Simulation summary

Task: estimate the r²SCAN+D3(BJ) result for Y4Zn3Al (R-3m).
Answer: DOS within ~0.2 eV of EF 0.748 states/eV per atom

Task: estimate the HSE06+D3(BJ) result for a neutral As vacancy in TeAsI (C2/m) (36-atom cell).
Answer: calculated largest energy gap near the Fermi level 0.584 eV, calculated energy of the lowest unoccupied state relative to the highest occupied state 0.260 eV and largest local magnetic moment (spin contribution) 0.401 μB

Q: What does GGA-PBEsol give for a rocksalt zinc(II) oxide(110) slab (6.0 Å film) (remark: doubtful: the gap is so narrow that the bands may be crossed or inverted)?
A: The calculated minimum direct band gap is 0.020 eV.
Experiment gives bulk ZnO (P63mc) a band gap of 3.3 eV (298 K).

Q: What does r²SCAN give for iron on the manganese site in manganese(II) selenide (MnSe) (I-4m2) (1 in 16)?
A: The a-axis lattice constant is 4.152 Å, the unit-cell edge length c is 5.748 Å, the ⟨d⟩ from the doped site to its 4 NNs is 2.466 Å and the volume change per atom is -0.633 %.

Task: estimate the LDA result for a nanosheet of Sn2ZrF8 (C2/m) (2 layers).
Answer: IP 6.76 eV

Task: estimate the HLE17 result for a KNCO(11-20) slab (R3m) (8.3 Å film).
Answer: IP 7.21 eV

Task: estimate the HSE06+D3 result for Sb2OSSe (C2/m).
Answer: calculated minimum direct band gap 1.648 eV

Q: What does r²SCAN give for lead on the antimony site (site 1 of 2) in MnCoSb (Fm-3m) (1 in 8)?
A: The a-axis lattice constant is 11.70 Å, the ⟨d⟩ from the doped site to its 10 NNs is 2.819 Å and the volume change per atom is 0.586 %.

Task: estimate the r²SCAN result for Rh2NiPtGe2 (P-4m2).
Answer: DOS within ~0.4 eV of EF 0.416 states/eV per atom and enthalpy of mixing ΔH_mix from the F-43m end members RhPtGe and RhNiGe 13.07 meV atom⁻¹

Task: estimate the CAM-B3LYP result for MgCdSeTe (R3m).
Answer: calculated largest energy gap near the Fermi level 4.256 eV and calculated energy of the lowest unoccupied state relative to the highest occupied state 4.256 eV

Task: estimate the r²SCAN+rVV10 result for a neutral barium vacancy in BaFeNiP2 (C2) (30-atom cell, from the pure elements) (remark: doubtful: it includes the strain energy of another functional's geometry).
Answer: defect formation enthalpy ΔHf 3.48 eV

Q: What does AM05 give for a Rh2Ga2Ge(10-10) slab (P-3m1) (14.3 Å film)?
A: The E_vac − EF is 4.30 eV.

Task: estimate the r²SCAN+D3(BJ)-ATM result for a SrPtAuAl5(100) slab (Imm2) (6.2 Å film).
Answer: E_vac − EF 3.98 eV

Task: estimate the MACE-MPA-0 (machine-learned potential) result for Li substituting for Cu in Ba2CuZnO4 (P4/mmm) (1 in 4).
Answer: ΔE_sub -1.91 eV

Q: What does HSE give for a neutral calcium vacancy (14-fold site) in Ca3PdAg2 (P4/mmm) (24-atom cell) (remark: doubtful)?
A: The DOS within ~0.4 eV of EF is 0.412 states/eV per atom.

Task: estimate the r²SCAN result for germanium on the oxygen site (site 3 of 9) in Ba2Ru7O18 (P-1) (1 in 18).
Answer: a-axis lattice constant 6.906 Å, length of lattice vector b 7.119 Å, unit-cell edge length c 7.452 Å, ⟨d⟩ from the doped site to its 3 NNs 2.177 Å and volume change per atom 2.711 %

Task: estimate the GGA-PBEsol result for a Sr2PtIn6(10-10) slab (P-3m1) (22.8 Å film).
Answer: surface energy σ 0.59 J m⁻²

Task: estimate the PET-MAD-S 1.6 (machine-learned potential) result for Rb3Li3Zn2CdS6 (F222).
Answer: ΔEf -1.33 eV/atom

Task: estimate the r²SCAN result for a Pb5SSe3Te(010) slab (Cm) (8.7 Å film).
Answer: surface energy σ 0.28 J m⁻²

Task: estimate the GGA-PBEsol result for the (11-20) surface of RaSr2S3 (P-3m1) (8.7 Å film).
Answer: IP 4.05 eV

Task: estimate the r²SCAN result for a neutral Mg vacancy in Mg3Ir2PtIn3 (P-62m) (27-atom cell).
Answer: DOS within ~0.4 eV of EF 0.426 states/eV per atom

Task: estimate the HISS+SOC result for the (10-10) surface of Pb6STe5 (P-3m1) (7.8 Å film).
Answer: IP 5.13 eV

Q: What does GGA-PBEsol give for aluminum on the nickel site (site 2 of 2) in TiWNi2Si2 (P21/m) (1 in 8)?
A: The DOS within ~0.4 eV of EF is 0.573 states/eV per atom.

Q: What does OFR2 give for nickel on the aluminum site in α-silver aluminum oxide (1 in 7)?
A: The cell spin magnetic moment is 1 μB and the largest local magnetic moment (spin contribution) is 0.870 μB.

Task: estimate the WC result for Ca4Mg (P-421c) (remark: doubtful: it includes the strain energy of another functional's geometry).
Answer: ΔEf 0.07 eV/atom

Task: estimate the HSE result for the (110) face of gallium tantalate (GaTaO4) (C2/m) (7.2 Å film).
Answer: surface energy σ 0.76 J m⁻²

Task: estimate the r²SCAN result for the (110) surface of EuCrO4 (I41/amd) (5.2 Å film).
Answer: E_vac − EF 4.74 eV

Q: What does HSE give for potassium on the cesium site in CsRb3Cu2P2 (Pm) (1 in 4)?
A: The calculated largest energy gap near the Fermi level is 1.778 eV and the calculated energy of the lowest unoccupied state relative to the highest occupied state is 1.778 eV.

Task: estimate the GGA-PBEsol result for cobalt on the iridium site in L12 NbIr3 (8.33% Co).
Answer: DOS within ~0.4 eV of EF 0.464 states/eV per atom

Task: estimate the r²SCAN result for a neutral palladium-on-tantalum antisite defect in TaPd5Al (P4/mmm) (28-atom cell, from the pure elements).
Answer: defect formation enthalpy ΔHf 1.17 eV

Task: estimate the PET-MAD-S 1.6 (machine-learned potential) result for an IrAsTe(010) slab (P21/c) (12.3 Å film).
Answer: surface energy σ 1.16 J m⁻²

Task: estimate the r²SCAN result for tin on the gallium site in Zr4GaAl (P4/mcc) (1 in 4).
Answer: ΔE_sub 0.01 eV